First-principles data

Q: What does HSE06 at r2SCAN's lattice give for the bismuth-nitrogen pair (Bi_Si–N_i) in diamond cubic Si (charge +1, Cs symmetry, local vibrational mode: the highest of 3)?
A: The ω_harm (64-site cell, 1 k-point) is 971 cm-1.

Q: What does rev-vdW-DF2 give for the band of the bend of OH bonded to Si (the lower in wavenumber of 2 such; one mode per cell) at the reacting site after the step O-H* + O-SiMe2(NMe2)* → (O)2SiMe2* + HNMe2 (earlier: SiMe2(NMe2)2 binds at O-H and loses NMe2 as HNMe2) on a-SiO2 with 4.1 surface OH sites per nm² (1.5 nm² cell) (remark: such values missed their lab check in r2SCAN+rVV10; one small patch, and a learned potential made the glass; the product may have lower forms)?
A: The harmonic wavenumber is 830 cm-1.